We ran HSE06 on K4Sr28Sn11Bi28 (P222) and found that its calculated minimum vertical gap between the valence and conduction bands is 0.47 eV. When 2H-vanadium disulfide (P63/mmc) is calculated with HSE06, the calculated minimum vertical gap between the valence and conduction bands is 0.96 eV, the mass density is 3.19 g/cm^3 and the decomposition energy (negative if stable) is 124 meV per atom. We ran HSE06 on CuCd2AlSe4 (I-42m) and found that its calculated minimum vertical gap between the valence and conduction bands is 1.80 eV. When Ag2SiTe3 (Cc) is calculated with r2SCAN, the calculated minimum vertical gap between the valence and conduction bands is 0.61 eV. When CH2 (polyethylene) (P21/m) is calculated with HSE06+D3, the calculated minimum vertical gap between the valence and conduction bands is 7.78 eV and the mass density is 1.07 g/cm^3. We ran HSE06 on Te4S (C2) and found that its calculated minimum vertical gap between the valence and conduction bands is 1.14 eV. We ran HSE06 on Ca11Fe2N10 (Cm) and found that its calculated minimum vertical gap between the valence and conduction bands is 1.60 eV. We ran HSE06 on ScAl3O6 (R3) and found that its calculated minimum vertical gap between the valence and conduction bands is 7.21 eV.